DFT results

hybrid DFT (HSE06) predicts that oxygen interstitial close to the amorphous SiO2/amorphous InGaZnO4 interface (3.2 Å into the amorphous InGaZnO4 from interface 2, bonded to 2 In + 1 O at charge +1, bonded to 3 In + 1 Zn at charge -2) (remark: one site in one model; the glass itself may hold the carrier; includes a wider rearrangement of the stack; this method missed its lab check) has a trap energy ET − EV for the 0/-2 transition, with respect to the a-InGaZnO4 valence band of 2.34 eV, a separation between the amorphous InGaZnO4 conduction-band edge and the 0/-2 trap level, EC − Et of 0.28 eV, a trap energy ET − EV for the 0/-2 transition, with respect to the a-SiO2 valence band of 3.51 eV and a separation between the amorphous SiO2 conduction-band edge and the 0/-2 trap level, EC − Et of 3.96 eV.